Calculated properties

Crystal & Symmetry & Method & Calculated minimum direct energy gap [eV] & Calculated fundamental gap including spin–orbit effects [eV] & ρ [g/cm^3] & Energy relative to competing phases [meV/atom] \\
\hline
CuHgInTe$_{3}$ & I-42d & hybrid DFT (HSE06) & 0.64 & 0.37 & 6.56 & 2 \\